First-principles data

When HfPtS4 in P2/m (+3% biaxial strain in the (100) plane, other dimensions held) is calculated with HSE06@PBE, the calculated lowest direct bandgap is 1.872 eV.